Simulation summary

reaction Rh(Me-amd)(CO)2* → Rh(Me-amd)(CO)* + CO* on Rh(111) precovered with 11.4 Al per nm², 1.57 nm² cell, Me-amd: N,N'-dimethylacetamidinate by RPBE//rev-vdW-DF2 (remark: the layer has a lower arrangement that the search missed; the barrier may be far too high, as the path may not begin at the reactant's lowest pose; the surface itself rearranges; the search may have missed a lower arrangement of the layer; only an estimate, as no saddle converged) → transition-state energy referenced to the vapour-phase reactant -1.03 eV